Calculated properties

| Compound | Symmetry | System | Method | Remark | Relaxation energy in charge state 0, from the equilibrium geometry of charge state -1 [eV] |
|---|---|---|---|---|---|
| HfO2 | Pca21, no. 29 | substitutional Mg impurity at the Hf site (Mg_Hf), spin magnetic moments of 0 and 1 μB in charge states 0 and -1, respectively | DD-r2SCAN | one charge is never the lowest (negative U); from an extrapolated curve; such values missed their lab check | 2.99 |